{"compound": "GeSi3C", "space_group": "R-3m", "system": "(11-20) surface, 5.4 Å film", "method": "r2SCAN", "mean nearest-neighbour distance [angstrom]": 2.066, "separation of the film's two opposite outermost atomic planes [angstrom]": 4.580, "minimum atomic pair distance r_min [angstrom]": 1.350}
{"compound": "Ge1 O1", "space_group": "Pca21, orthorhombic", "system": "phosphorus substitutional on oxygen (P_{O}), 1 in 16", "method": "LDA", "total spin moment per cell [Bohr magnetons]": 0.997, "maximum site-projected spin moment [Bohr magnetons]": 0.250}
{"compound": "Cr1 F6 In1 Sn1", "space_group": "P3, trigonal", "system": "2D sheet, 1 layer", "method": "HSE06", "calculated band gap [eV]": 4.2}
{"compound": "Gd3CuO6", "space_group": "P-1", "method": "SevenNet-0+D3(BJ) (machine-learned potential)", "bulk modulus B0 [GPa]": 87}
{"compound": "Co1 Ni2 W1", "space_group": "I4/mmm, tetragonal", "system": "(1 0 0)-oriented surface, 7.0 Å film", "method": "PBEsol", "vacuum work function [eV]": 5.0}
{"compound": "Ni5 Ru1", "space_group": "Pmmn, orthorhombic", "system": "(0 1 0)-oriented surface, 11.2 Å film", "method": "r2SCAN", "mean nearest-neighbour distance [angstrom]": 2.444, "separation of the film's two opposite outermost atomic planes [angstrom]": 9.854, "minimum atomic pair distance r_min [angstrom]": 2.398}
{"compound": "ordered TiCl1.5I1.5", "space_group": "Amm2, orthorhombic", "method": "HSE06+D3(BJ)", "maximum site-projected spin moment [Bohr magnetons]": 0.010}
{"compound": "Ca4 Fe1 O5", "space_group": "I4/m, tetragonal", "system": "(1 0 0)-oriented surface, 3.7 Å film", "method": "PBEsol+DMFT", "largest paramagnetic-state d-shell local moment at long times [Bohr magnetons]": 3.863, "maximum equal-time d-shell moment [Bohr magnetons]": 3.883}
{"compound": "Mo5 Nb1 P7 Ta1", "space_group": "P3m1, trigonal", "system": "arsenic substitutional on phosphorus (As_{P}) (site 2 of 7), 1 in 21", "method": "PET-OMAD-S (machine-learned potential)", "substitution energy [eV]": 0.9}
{"compound": "stibnite (Sb2S3)", "system": "vanadium substitutional on antimony (3-fold site), 1 in 16", "experiment": "undoped Sb2S3 (Pnma): band gap 1.7 eV (0 K)", "method": "r2SCANh", "calculated widest DOS gap near the Fermi level EF [eV]": 1.317, "calculated E_LUMO − E_HOMO [eV]": 1.317, "total spin moment per cell [Bohr magnetons]": 2, "maximum site-projected spin moment [Bohr magnetons]": 1.888}
{"compound": "Al1 Pt2 Sr1 Ti1", "space_group": "I-4m2, tetragonal", "system": "germanium substitutional on aluminum (Ge_{Al}), 1 in 5", "method": "PBEsol", "substitution energy [eV]": 0.3}
{"compound": "Ga4 In4 P5 Sb2 Si1", "space_group": "Cm, monoclinic", "system": "close pair", "method": "PET-OMat-S+D3(BJ) (machine-learned potential)", "binding energy Eb of the defect pair (negative for attraction) [eV]": -0.324}